First-principles data

Calculations on beta-ZnCePO ((10-10)-plane biaxial strain: -0.75%) with mBEEF yield a magnetic moment per atom of 0.25 μB/atom.
With PBEsol+SOC, we obtain for CeP5 [#11] a magnetic moment per atom of 0.01 μB/atom.